* monoclinic Ca<sub>3</sub>Al<sub>2</sub>P<sub>4</sub>(10-1) surface (No. 15): r2SCAN meta-GGA ionization energy 4.34 eV
* orthorhombic indium phosphate(110) surface (No. 62): r2SCAN meta-GGA ionization energy 7.54 eV